DFT results

Calculations on a Ga atom (bonded to 4 O; 3.88 Å from the defect) at interstitial H (charge -1; as a hydroxyl; nearest metals Ga at 2.5 Å, Ga at 2.6 Å, Ga at 2.9 Å, Ga at 3.2 Å and Ga at 3.2 Å) in Ga2O3 in the amorphous state with r²SCAN (remark: such values missed their lab check; a learned potential made the glass; it may ionize in a larger cell; metals trap two of the electrons) yield a ⁷¹Ga quadrupole coupling C_Q (eQV_zz/h) of -18.8 MHz and an electric-field-gradient (EFG) asymmetry η of 0.57.
Calculations on the germanium–germanium complex (Ge_Zr–Ge_Zr) in monoclinic ZrO2 (charge +1, spin 1/2, about Ci symmetry, nucleus: Zr with 7 O at 2.05 to 2.30 Å, 4.52 Å from the atom with the most spin, mean of 2 alike) with HSE06 (remark: the isotropic part lacks core polarization) yield a b(⁹¹Zr) (axial hf coupling, A∥ = a + 2b) of -0.15 MHz.
With r2SCAN+rVV10 with spin–orbit coupling, we obtain for the (OH)_Te substitutional defect in an isolated GaTe monolayer (remark: such values missed their lab check) a trap level Et − Ev (0/+1) of 0.69 eV, a donor ionization energy (0/+1) of 1.02 eV, an absolute (+1/0) transition level (vacuum level = 0) of -4.72 eV, an acceptor ionization energy (-1/0) of 1.10 eV, a trap depth Ec − Et (-1/0) of 0.61 eV and an absolute (0/-1) transition level (vacuum level = 0) of -4.31 eV.
Calculations on the CF3CHCHC(CF3)O* → CF3CCHC(CF3)O* + H* step on the (101) face of Al/Cu-terminated θ-CuAl2 with rev-vdW-DF2 yield a transition-state C–H bond length for the bond being broken of 1.82 angstrom, an absolute value of the transition-state imaginary frequency, frozen slab of 918 cm⁻¹, a net adsorbate charge at the transition state from Bader analysis of -2.00 e and a ZPE correction to the forward barrier of -0.18 eV.
Calculations on bcc W symmetric tilt Σ9 (221)/[1-10] GB with Cl solute (areal solute density 1/0.90 nm⁻²) with PBEsol (remark: the same calculation in r2SCAN missed its lab check) yield a min E_seg vs. substitutional solute in bulk W (E_seg < 0: segregation favored) of -3.09 eV.
With optB88-vdW//rev-vdW-DF2, we obtain for the dissociation of adsorbed SiI2CH3 into adsorbed SiICH3 and I on Mo/Si-terminated tetragonal MoSi2(110) (remark: not checked against measurements) a ΔE_rxn (species adsorbed separately) of 0.16 eV.
With transition-state theory with Eckart tunneling on PBE0-D3(BJ)//ωB97X-D3(BJ), we obtain for the gas-phase oxidative addition IrCl(CO)3 + SiH2Cl2 → IrH(SiHCl2)Cl(CO)3 (remark: the same calculation in ωB97M-V missed its lab check on rates; may be far slower at low pressure) a log10 of the bimolecular rate constant in cm³/(molecule·s) at 100 °C (high-pressure limit) of -16.7, a log10 of the bimolecular rate constant in cm³/(molecule·s) at 200 °C (high-pressure limit) of -16.4, a log10 of the bimolecular rate constant in cm³/(molecule·s) at 300 °C (high-pressure limit) of -16.2 and a log10 of the bimolecular rate constant in cm³/(molecule·s) at 400 °C (high-pressure limit) of -16.0.
Calculations on the reaction AlHMe2 → AlMe2* + H* (dissociative adsorption) on pristine Ru(0001) surface (surface cell area 1.01 nm²) with RPBE//r2SCAN+rVV10 (remark: not checked against measurements; other bonds change too) yield an E(product) − E(separated reactants) of -2.09 eV.
Calculations on layered hexagonal (held flat) GaN with Mg on 25% of the cation sites and W on 8.33% of the cation sites (stress-free, one quasi-random Ga32Mg12W4N48 cell) with HSE06 on r2SCAN+rVV10 geometries (remark: not checked against measurements) yield a relative energy (wurtzite phase = 0) of 267.9 meV per formula unit.
Calculations on Cl2 on the Si0.5Ge0.5(100) surface bearing OH on Si and H on Ge of every dimer in the alternate-side configuration (coverage 0.82 per nm², reacted: split into Cl (on Ge) and Cl (on Si), 1 Cl-Cl bond opened) with RPBE-D3//r2SCAN+rVV10 (remark: not checked against measurements; one random arrangement of the alloy; other products may be lower) yield an energy change on reactive adsorption of the gas-phase molecule (negative if exothermic) of -3.48 eV.
Calculations on TaAl3 (space group I4/mmm) (D022 structure, shear on (001) along [010] at a constant hydrostatic tension of 2 GPa, all other stress components relaxed, stress and strain measured from the hydrostatic state) with r²SCAN yield a lowest Christoffel eigenvalue ρv² over all propagation directions at 14% shear strain of 43.9 GPa.
Calculations on substitutionally Al-doped MgZnO2 (Pmc21), Al_Mg on 3.12% of the Mg sites, 6.6×10²⁰ cm⁻³ (non-SOC calculation, ordered alloy host at its undoped r2SCAN lattice constants, periodic neutral impurity array) with r²SCAN (remark: not checked against measurements) yield an εF − εc for the undoped host with a jellium background at matched electron concentration of 0.754 eV.
Calculations on the reaction O-H* + BH3 → O-BH2* + H2 (first ligand exchange) on α-cristobalite SiO2(101) with 4.9 single silanols per nm² (1.63 nm² cell) with HSE06-D3(BJ)//r2SCAN+rVV10 yield a post-reaction slab LUMO (vs. vacuum, any volatile product removed) of -1.40 eV.
Calculations on a Si atom (in Cl5Si2; bonded to 3 Cl and Si) of the adsorbed product of the step Ge-H* + Si2Cl6 → Ge-Si(SiCl3)Cl2* + HCl (SiCl3 = trichlorosilyl) on H-terminated Ge(100)-(2×1) (one H per dimer atom) (0.78 nm⁻² coverage) with r2SCAN ΔSCF on r2SCAN+rVV10 geometries (remark: its lab check passed, but had no case like this; the product may have lower forms) yield a BE(Si 2p3/2) relative to E_vac of the surface prior to adsorption (single-line experimental calibration) of 107.42 eV.
With r²SCAN, we obtain for tantalum diffusing by the vacancy mechanism in V2N (space group P-31m) (occupying the V lattice site, associated with a missing V atom) (remark: not checked against measurements; activation energies built on it missed their lab check) a barrier to migration parallel to the (001) plane of 2.78 eV, an upper bound on the 3D migration barrier of 2.94 eV and a highest saddle-point energy for solute jumps, relative to the most stable solute–vacancy pair of 2.70 eV.
With r2SCAN+rVV10, we obtain for planar-constrained hexagonal h-GaN with 16.7% of the cations replaced by Ca and 16.7% by Si (epitaxial constraint: wurtzite-phase (0001), biaxial strain +2%, single quasirandom configuration, Ga32Ca8Si8N48) a mean qB(Ga) of 1.66 e, a mean qB(Ca) of 1.42 e, a mean qB(Si) of 3.10 e and a mean qB(N) of -1.86 e.
Calculations on the reaction HF* → F* + H* on Si-terminated PtSi(011) (axes b < a < c) precovered with 5.7 F per nm² (1.58 nm² surface supercell) with harmonic transition-state theory on RPBE//rev-vdW-DF2 (remark: the surface itself rearranges; the layer rearranges into a lower form than its reference; counts from the reactant's rearranged layer; the top may be too high, as its layer is in a higher form than the reactant's) yield a log10(k1/s⁻¹), forward step, T = 200 °C of -0.7, a log10(k1/s⁻¹), forward step, T = 300 °C of 1.5 and a log10(k1/s⁻¹), forward step, T = 400 °C of 3.0.
With r2SCAN+rVV10, we obtain for a nickel-for-germanium substitution in cristobalite-like GeSe2 (space group I-42d) (remark: this charge state isn't settled) a distance between Ni and its nearest neighbor Se in the +1 charge state of 2.27 angstrom, an off-center displacement of Ni (charge state +1) of 0.03 angstrom, a distance between Ni and its nearest neighbor Se in the 0 charge state of 2.27 angstrom and an off-center displacement of Ni (charge state 0) of 0.05 angstrom.
Calculations on the recoil ejection of HfF2 from the surface of (001)-oriented fluorinated monoclinic HfO2 with 7.6 bridging F per nm² (outward-normal kick to the whole HfF2 group incl. shared ligands, 4 Hf-O and 2 F-Hf bonds to the surface, Hf 1.13 Å below the highest atom, 1.06 nm² cell, 0 K, one trajectory, 15.49 eV recoil, departing fragment = kicked atoms plus ligands that stayed on them, minus any that broke away) with r2SCAN molecular dynamics (remark: may be off, as the trajectory didn't conserve energy well) yield a height gained by the departing fragment at t = 171.31 fs of 3.53 angstrom, a height gained by the departing fragment at t = 219.21 fs of 4.01 angstrom and a height gained by the departing fragment at t = 284.89 fs of 4.51 angstrom.
Calculations on the scandium–arsenic complex (Sc_Ga–As_N) in GaN (charge +2, spin 1, about Cs symmetry, nucleus: N with 4 Ga at 1.91 to 1.97 Å, 3.24 Å from the atom with the most spin, mean of 2 alike) with DD-PBE0 on HSE06 geometries yield a ¹⁴N isotropic hyperfine coupling constant of 3.04 MHz, a ¹⁴N anisotropic hyperfine constant b (A∥ = a + 2b) of 2.48 MHz, a CQ(¹⁴N) of -0.46 MHz and a site spin magnetisation (Voronoi-cell integration) of 0.095 electrons.
Calculations on Ga on Si's site next to O on C's site in 4H-SiC (space group P63mc) (in its lowest form at each charge) with HSE06 (remark: its two charges lie on unlike sites or axes; it may have changed its form; not checked against measurements) yield a (+1/0) charge transition level above the VBM at -2% biaxial strain in the (001) plane of 2.682 eV.
With r2SCAN+rVV10, we obtain for the short-circuited Ru(0001)/Pca2_1-Hf0.5Zr0.5O2(111)/Ru(0001) heterostructure (6 cation planes thick, ordered alloy, hcp Ru strained to fit the film, abrupt single-domain model, polarization counted from cubic fluorite, with V in place of all the outermost cations and 1/2 O added for each outermost cation at its top interface, polarized toward the top interface, planes counted from the interface that the polarization points away from) (remark: not checked against measurements; the film became distorted at an interface) a DOS(EF) of cation plane 1 of 0.077 per eV per cation, a DOS(EF) of cation plane 2 of 0.0045 per eV per cation, a DOS(EF) of cation plane 3 of 0.00023 per eV per cation, a DOS(EF) of cation plane 4 of 0.00063 per eV per cation, a DOS(EF) of cation plane 5 of 0.017 per eV per cation and a DOS(EF) of cation plane 6 of 1.6 per eV per cation.
Calculations on a shorted capacitor of polar (Pca21) Hf0.5Zr0.5O2 (001) between Mo(110) electrodes (8 cation planes thick, ordered alloy, bcc Mo strained to fit the film, abrupt single-domain model, polarization counted from cubic fluorite, with La in place of all the outermost cations and 1/2 O removed for each outermost cation at its top interface, at the bottom electrode) with PBEsol with a finer k-mesh on r2SCAN+rVV10 geometries (remark: the same calculation in r2SCAN+rVV10 missed its lab check; includes any change in the interface's bonding) yield a ΔΦB for electrons (P away from electrode − P toward electrode) of 0.10 eV.
With harmonic transition-state theory on r2SCAN+rVV10//rev-vdW-DF2, we obtain for Pt(CH2CHCH2)2* → Pt(CH2CHCH2)* + CH2CHCH2* on Pt(111) (remark: the same calculation in rev-vdW-DF2 missed its lab check on barriers) a log10(k1/s⁻¹), forward step, T = 200 °C of 7.9, a log10(k1/s⁻¹), forward step, T = 300 °C of 8.9, a log10(k1/s⁻¹), forward step, T = 400 °C of 9.6, a log10 of the reverse reaction rate per site in s⁻¹ at unit coverages and 300 °C of 6.0 and a log10 of the reactive sticking coefficient at 300 °C of 0.0.
Calculations on subsurface interstitial P under the Co/Si-terminated CoSi2(110) surface (1.2 P atoms/nm², most stable site up to 2.15 Å deep) with RPBE on rescaled rev-vdW-DF2 geometries (remark: the same calculation in rev-vdW-DF2 missed its lab check on pure metals) yield an energy change on absorbing one phosphorus atom from PH3 gas, leaving 3/2 H2 in the gas phase (negative if energy is released) of 2.61 eV and an energy relative to the P adatom of 3.29 eV.
With LAK on r2SCAN geometries, we obtain for an O atom (bonded to 3 In and 1 Zn; 3.42 Å from the defect) at an O vacancy with one H 4.6 Å away (charge -1; as H on metal; the missing O was bonded to 3 In and 1 Zn; the metals nearest to the vacant site are In at 1.7 Å, In at 2.3 Å, In at 2.5 Å, In at 2.5 Å and Zn at 3.5 Å) in non-crystalline In-Zn oxide of metal composition In:Zn = 1:1 (remark: such values missed their lab check; a learned potential made the glass; it may ionize in a larger cell; metals trap two of the electrons, and in HSE06 such forms are almost never as stable as charge +1) a C_Q (e²qQ/h) of ¹⁷O of -1.38 MHz.
Calculations on the fragmentation of surface-bound Ru(CO)5 into surface-bound Ru(CO)4 and CO on aluminum-terminated RuAl(100) with 14.9 predeposited aluminum atoms per square nanometer (1.61 nm² surface supercell) with harmonic transition-state theory on RPBE//rev-vdW-DF2 (remark: an adsorbed state may be short-lived; the surface itself rearranges; the layer is metastable; may be too fast, as any rise to the separated fragments isn't counted; further bonds break past the saddle) yield a log10(k1/s⁻¹), forward step, T = 200 °C of 11.6, a log10(k1/s⁻¹), forward step, T = 300 °C of 11.8 and a log10(k1/s⁻¹), forward step, T = 400 °C of 11.9.
With r2SCAN on HSE06 geometries, we obtain for C on N's site next to C on N's site in BN (space group F-43m) (charge +1, spin 1/2, about C2v symmetry, nucleus: B with 3 N at 1.51 to 1.53 Å, 1.93 Å from the atom with the most spin, mean of 2 alike) (remark: in a test radical the isotropic part was over 25% off the all-electron value) an isotropic ¹¹B hyperfine coupling constant of 0.71 MHz and a ¹¹B anisotropic hyperfine constant b (A∥ = a + 2b) of 3.14 MHz.
With r2SCAN+rVV10, we obtain for the etch step (*Si)GeH2Cl + H2O(g) → *SiH + GeH2Cl(OH)(g) (H2O breaking the last Ge-Si back bond) on H-terminated Si(111) (one H per surface Si atom) (1.15 nm² supercell) (remark: this method missed its lab check on barriers; a lower path may exist) an activation energy from the adsorbed state of 1.77 eV, a transition-state energy minus the sum of the isolated reactant energies of 1.53 eV and a ΔE‡_rev (adsorbed products → TS) of 1.46 eV.
Calculations on an ordered monolayer of the carboxylic acid C9H18O2 (R-COOH → RCOO* + ½ H2, R = octyl) on bare Cu(110) with BEEF-vdW on rev-vdW-DF2 geometries (remark: this kind of calculation missed its lab check) yield a most stable coverage by energy per molecule (among 3.72, 4.46 and 5.58) of 4.46 molecules/nm².
Calculations on the removal of one surface atom as IrCl(g) on Cl-covered Ir(100) at a coverage of 13.6 Cl atoms/nm², starting from the clean surface (surface unit cell of 1.18 nm²) with rev-vdW-DF2//r2SCAN+rVV10 (remark: not checked against measurements; a rebuilt layer, which a real surface needn't reach; an upper bound) yield an energy cost of removal at the easiest site found, with any ligands abstracted from the surface of 5.81 eV.
With rev-vdW-DF2, we obtain for an ordered monolayer of the alcohol C12H26O (R-OH → RO* + H*, R = dodecyl, H* on a surface anion) on uncoated AlN(10-10) substrate (grafting density 2.59 molecules/nm², 2 per simulation cell) (remark: not checked against measurements) a per-molecule reaction energy ΔEr (from the uncoated surface and gaseous reactant, ΔEr < 0 favorable) of -4.04 eV and an area-normalized reaction energy with respect to the uncoated substrate and the vapor (negative values favorable) of -10.5 eV/nm².